DFT results

La6Ag2C (#14) by DFT (r2SCAN) → electronic density of states at the Fermi level N(EF) 0.96 per eV per atom
CaMgIn4 (#71) by DFT (r2SCAN) → electronic density of states at the Fermi level N(EF) 0.33 per eV per atom